Simulation summary

TiNF3* → TiF3* + N* on TiN(100) (N/Ti-terminated) by RPBE//rev-vdW-DF2 (remark: this method puts whole depositions too far uphill) => reaction energy at infinite separation of the adsorbed species 2.61 eV
surface site with coordination number 5 on α-AlF3(01-12), reaction Al* + 3 F* + 3 H2(g) → Al vacancy + AlH3(g) + 3 HF(g) at a top Al atom (originally bonded to 5 F), 1.92 nm² cell by r2SCAN+rVV10 (remark: this method missed its lab check on which materials etch) => total reaction energy per atom removed 11.04 eV
NO on hydroxylated wz-ZnO(10-10) (3.0 terminal OH, 3.0 bridging OH, 3.0 H2O per nm²), coverage 0.75 per nm², intact by r2SCAN+rVV10 => net Bader charge of the adsorbate -0.03 e, VL shift upon adsorption 0.00 eV, absolute net spin population of the adsorbate from Hirshfeld analysis 0.96 μ_B
InGaZnO4 (space group P2/m), antisite Zn on the Ga sublattice next to antisite Zn on the Ga sublattice, Ga and Zn ordered in rows, charge 0, spin 1, about C2h symmetry, nucleus: Zn with 5 O at 1.96 to 2.20 Å, 2.04 Å from the atom with the most spin, mean of 4 alike by PBEsol on HSE06 geometries (remark: a mean over unlike nuclei or directions; not a gapped ground state in this method) => zinc-67 nuclear quadrupole coupling constant (NQCC) 9.52 MHz, Voronoi atomic spin population ρ 0.025 electrons
amorphous HfO2 with 6.7 OH per nm², reaction O-H* + HfCp(NMe2)3 → O-Hf(C5H5)(NMe2)2* + HNMe2 (HfCp(NMe2)3 = (cyclopentadienyl)tris(dimethylamido)hafnium) at a full inhibitor layer of trichloro(propyl)silane (bound by Si(nPr)Cl3 + H* → SiC3H7Cl2* + HCl; 2.5 per nm²), less one molecule per cell,, 1.19 nm² cell by rev-vdW-DF2//r2SCAN+rVV10 (remark: not checked against measurements; a surface atom is drawn up, over an unknown barrier; one patch of a glass that a learned potential made) => E(adsorbed products) − E(separated reactants) -0.46 eV, energy of the separated products relative to the separated reactants -0.02 eV
gas-phase electron–GaHBr2 collision process yielding the GaBr2⁺ fragment ion, a neutral H atom and 2 free electrons by ωB97M-V//ωB97X-D3(BJ) (remark: not checked against measurements) => thermochemical threshold at 0 K 10.99 eV
CHNH2* → NH2* + CH* on Ni(111) by optB88-vdW//rev-vdW-DF2 (remark: not checked against measurements) => reaction energy at infinite separation of the adsorbed species -0.47 eV
Au (space group Fm-3m), substitutional Cu by PBEsol + defect scattering theory (remark: spin-orbit coupling would change it) => residual resistivity per atomic percent in the dilute limit 0.262 μΩ cm per at.%
layered h-GaN (constrained flat) with 16.7% Sc on the cation sublattice and the dopants restricted to every other c-plane, stress-free, Ga40Sc8N48 cell by PBEsol (remark: not checked against measurements) => energy difference from the wurtzite phase, E − E_wurtzite 324.3 meV per formula unit
hydrolysis of the Si–Sn bond in the SiGeSn cluster model Si(OH)3-SnH3 by H2O in aqueous solution, 3 further explicit waters, in pure water, associative path by r2SCAN-D4/SMD//B3LYP-D4 (remark: this method missed its lab check) => Gibbs energy change ΔG for forming the prereaction complex from the separated reactants at 25 °C 5.6 kJ mol⁻¹, Gibbs free energy change at 25 °C from the separated reactants to transition state 1 (Si-O bond-forming step) 54.3 kJ mol⁻¹, Gibbs free energy of the first intermediate (adduct) relative to the separated reactants at 25 °C 41.8 kJ mol⁻¹, ΔG_TS2 relative to the free reactants (Si-Sn breaking, T = 25 °C) 52.1 kJ mol⁻¹, ΔG(IM2) relative to isolated reactants (bond cleaved, new group on central atom, T = 25 °C) 16.8 kJ mol⁻¹, ΔG(TS3, Si–O formation) vs. separated reactants at 25 °C 42.0 kJ mol⁻¹
cyclo[CH2CH2CH2CH2CH2]* ⟶ cyclo[CH2CH2CH2CH2CH]* + H* on NbSi2(10-12) with Si termination by r2SCAN+rVV10//rev-vdW-DF2 (remark: the same calculation in rev-vdW-DF2 missed its lab check) => reaction barrier measured from the adsorbed reactant 1.17 eV, Ea,app (from the gas-phase reactant) 0.74 eV
diffusion of the interstitial O along the Σ5 (310)[001] symmetric tilt grain boundary in CsCl-type NiAl by r2SCAN (remark: not checked against measurements) => barrier height for diffusive migration along [001] 1.07 eV, barrier height for diffusive migration along [1-30] 1.81 eV, lowest-direction migration energy relative to bulk 1.01 eV, migration barrier in the easiest direction minus the bulk's, plus the segregation energy -1.09 eV